First-principles data

crystal	space group	theory	energy of mixing ΔE_mix (reference states: AlH3 and GaH3, both in space group Fd-3m) [meV per atom]
AlGaH6	No. 74	r2SCAN	12.27